DFT results

crystal & case & lab value & theory & lattice constant a [Å] & lattice constant c [Å] & density [g/cm³] & mean distance to the nearest neighbour [Å] & shortest distance from O to its first shell of neighbours [Å] & longest distance from O to its first shell of neighbours [Å] \\
\hline
wurtzite cadmium(II) oxide & uniaxial strain ∥ [11-20]: -2% & unstrained CdO (cubic, Fm-3m): density 8.192 g/cm³ & PBEsol & 3.641 & 5.723 & 6.588 & 2.185 & 2.185 & 2.207 \\